a single Co adatom on Cu(111) with Al in a quarter of its top layer | DFT (PBEsol) (remark: not checked against measurements; the added element's arrangement is assumed) | Ea for hopping along the fast-diffusion direction 0.110 eV
isolated Ir adatom on Ru(0001) under 1.5% biaxial tensile strain | DFT (PBEsol) (remark: not checked against measurements) | Ea for hopping along the fast-diffusion direction 0.640 eV